Simulation summary

Calculations on a rhenium substitutional on magnesium in MgO (in its lowest form at each charge) with HSE06 (remark: the supercell may bias an open shell's anisotropy; not checked against measurements) yield a lowest principal value of the elastic dipole (positive if it expands the crystal) (charge 0) of 2.8 eV, a middle principal value of the elastic dipole (positive if it expands the crystal) (charge 0) of 2.8 eV and a highest principal value of the elastic dipole (positive if it expands the crystal) (charge 0) of 4.7 eV.